Calculated properties

OFR2 predicts that Ge2Sb2S2Te3 (R3m) has a mean electron effective mass of 0.26 m_e.
r2SCAN gives hexagonal Ba1 O3 Pd1 (P6322) (remark: doubtful) a mean electron effective mass of 2.02 m_e.
PBEsol predicts that monoclinic Cd1 Hg1 Mg1 Te4 Zn1 (Pm) has a mean electron effective mass of 0.07 m_e.
PBEsol gives orthorhombic Ag2 I5 Rb3 (Immm) a mean electron effective mass of 0.26 m_e.
mBEEF predicts that BeCdZn2Te4 (Cm) has a mean electron effective mass of 0.14 m_e.
PBEsol predicts that ZnGa2Te2Se2 (C2) has a mean electron effective mass of 0.19 m_e.
HSE06 gives rhombohedral As6 Ga1 In6 Sb1 (R3m) (remark: doubtful: the gap is so narrow that the bands may be inverted) a mean electron effective mass of 0.02 m_e.
rev-vdW-DF2 gives tetragonal Br5 Ga1 Rb4 (I4) a mean electron effective mass of 0.77 m_e.